LDA predicts that Pt2 S2 Se1 Sn1 Te3 in Cm (remark: doubtful: it includes the strain energy of another functional's geometry) has an energy of mixing from SnPt2S2Se4 and SnPt2S2Te4 in the C2/m structure of 21.67 meV/atom.
LDA gives Pt2 S2 Se2 Sn1 Te2 in Cm (remark: doubtful: it includes the strain energy of another functional's geometry) an energy of mixing from SnPt2S2Se4 and SnPt2S2Te4 in the C2/m structure of 12.13 meV/atom.